First-principles data

[r²SCAN] Ba2O5Tc (space group Pnma): shear modulus G = 41 GPa, E-modulus = 106 GPa
[r²SCAN] CaH4MgNi (space group P213): shear modulus G = 33 GPa, E-modulus = 81 GPa
[r²SCAN+U] NiAlO(AsO4) (space group P-1): energy advantage of parallel spin alignment over the best alternative arrangement = -4.3 meV per magnetic atom
[r²SCAN] ZnGa4GeSi3O15 (space group P21/m), (001) surface: valence band maximum below the vacuum level = 8.13 eV